{"compound": "gaseous CH3CH2NHCH3", "method": "PBE0-D3(BJ)", "dipole moment [D]": 0.91, "HOMO energy [eV]": -6.39, "calculated HOMO-LUMO gap [eV]": 6.26, "zero-point energy [kJ/mol]": 317.8, "standard entropy at 298 K [J/(mol K)]": 308}
{"compound": "the aqueous cleavage of the Si-O bond of Si(OH)-O at a bridgehead of the cage Si(OSiH2O)3SiH (a cluster model of SiO2) by H3PO4", "system": "3 further explicit waters, etchant at 1 mol/L, associative path", "method": "r²SCAN-D4/SMD//B3LYP-D4", "remark": "this method missed its lab check", "Gibbs energy barrier at 25 °C (largest rise from the reactants or any minimum reached first) [kJ/mol]": 65.6, "log10 of the Eyring rate per bond in s⁻¹ (25 °C, 1 mol/L of etchant)": 1.3}